crystal; space group; case; observed; functional; remark; result
L12 Ir₃Nb; -; -; -; GGA-PBEsol; -; ΔE_f -0.62 eV atom⁻¹
Ag₁₁Sr₃; C2/m; La_Sr (16-fold site), site fraction 1/6; -; r²SCAN; -; electronic density of states near the Fermi level (within about 0.4 eV) 0.346 states/eV per atom
Ge₁₁Sn; P31m; v_Ge× (site 3 of 5), supercell of 36 atoms; -; HSE; -; calculated HOMO-LUMO gap 0.000 eV
BaCaMg; I4mm; Ag_Mg, site fraction 1/9; -; BEEF-vdW; doubtful: it includes the strain energy of another functional's geometry; substitution energy E_sub -0.42 eV
La₂O₉W₂; P1̄; Na_La (site 1 of 2), site fraction 1/4; -; GGA-PBEsol; -; "calculated largest spacing between adjacent energy levels near the Fermi level 2.723 eV; calculated HOMO-LUMO gap 0.228 eV"
CoNiAs; P-62m; (10-10) surface, 15.6 Å film; -; r²SCAN; -; specific surface energy 1.55 J/m^2
Ge₂La₅Te; Fmmm; Ge_Te×, supercell of 32 atoms; -; HSE; -; electronic density of states near the Fermi level (within about 0.4 eV) 0.880 states/eV per atom
ordered Sr₀.₅Ca₁.₅Cd₂P₃; Cm; -; -; HSE; -; "crystal density 4.361 g/cm^3; average nearest-neighbor distance 2.647 angstrom; lattice parameter a 15.78 angstrom; length of lattice vector b 4.292 angstrom; unit-cell parameter c 11.83 angstrom; β angle of the conventional unit cell 126.7 deg"
CoHfSi₃; Cmmm; (100) surface plane, t_film = 3.8 Å; -; HSE; doubtful: it includes the strain energy of another functional's geometry; specific surface energy 2.01 J/m^2
HfZrTiTe6; Cm; sheet, 2 layers; -; r²SCAN+D3(BJ); -; cleavage energy 0.39 J/m^2
GaSF; -; Ge substituting for Ga in a sheet, 1 in 12; -; HISS; -; CBM depth below vacuum 5.52 eV
GaAlSb2; C222; -; -; HSE; -; electronic density of states near the Fermi level (within about 0.4 eV) 0.308 states/eV per atom
Ru2IrCo4; R3m; (11-20) surface, 5.2 Å film; -; GGA-PBEsol; -; "electronic density of states near the Fermi level (within about 0.2 eV) 1.401 states/eV per atom; spin polarization near the Fermi level -15.84 %; max. atomic spin moment m_s 1.819 Bohr magnetons"
Nb3Si2; P4/mbm; Re substituting for Si, 1 in 12; -; r²SCAN; -; electronic density of states near the Fermi level (within about 0.4 eV) 0.501 states/eV per atom
AuCa₃Ga₆Mg₃Pd₅; C2/m; two dopants in close proximity; -; GGA-PBEsol; -; electronic density of states near the Fermi level (within about 0.4 eV) 0.399 states/eV per atom
ordered Mg₀.₈Zn₀.₂Se; R3m; (112̄0) surface plane, t_film = 4.1 Å; -; r²SCAN; -; CBM depth below vacuum 3.09 eV
MgS₂SeZn₂; Cm; v_Zn× (next to 2 S and 2 Se), supercell of 36 atoms; -; r²SCAN; -; "mean outward relaxation of the nearest neighbours around the defect -0.007 angstrom; maximum host-atom displacement Δr_max 0.101 angstrom"
PdScZn₄; F4̄3m; v_Zn×, 24-atom cell, chemical potentials of the pure elements; -; MACE-MPA-0 (machine-learned potential); -; formation energy 0.16 eV
Mn3Fe3Ge2; P-6m2; Al substituting for Ge (site 1 of 2), 1 in 6; -; SOGGA11; -; "electronic density of states near the Fermi level (within about 0.4 eV) 1.250 states/eV per atom; spin polarization near the Fermi level 2.99 %; total spin magnetic moment of the cell 33.73 Bohr magnetons; max. atomic spin moment m_s 1.904 Bohr magnetons"
InPd; Pm3̄m; -; a = 3.249 Å (B2); r²SCAN; -; lattice parameter a 3.266 angstrom
IrTa; I4₁/amd; Nb_Ta, site fraction 1/18; -; mBEEF; -; electronic density of states near the Fermi level (within about 0.4 eV) 0.559 states/eV per atom
Cd2Ga8Sb8TeS; Pm; -; -; HSE; -; ΔE_f -0.32 eV atom⁻¹
neptunium monophosphide; Fm3̄m; Se_P, x_Se = 12.5%; -; HSE; -; "total spin magnetic moment of the cell 29.09 Bohr magnetons; max. atomic spin moment m_s 3.212 Bohr magnetons"
CoGe₄Ni₃; Pm; v_Ge× (site 3 of 4), supercell of 32 atoms; -; LDA; -; electronic density of states near the Fermi level (within about 0.4 eV) 0.469 states/eV per atom